The potassium interstitial (Kᵢ) in Al1 In1 P2 (space group P4̄m2) was studied in r2SCAN meta-GGA (remark: this charge state isn't settled), where its Bader charge of the K atom in charge state -1 equals 0.73 e. Potassium incorporated on the boron sublattice (K(B)) in cubic BP was studied in r2SCAN meta-GGA, where its Bader charge of the K atom in charge state +1 equals 0.63 e, its Bader charge of the K atom in charge state 0 equals 0.58 e, its Bader charge of the K atom in charge state -1 equals 0.58 e and its Bader charge of the K atom in charge state -2 equals 0.59 e. Interstitial K in alpha-quartz GeO2 (space group P3121) was studied in r2SCAN meta-GGA, where its Bader charge of the K atom in charge state +1 equals 0.83 e.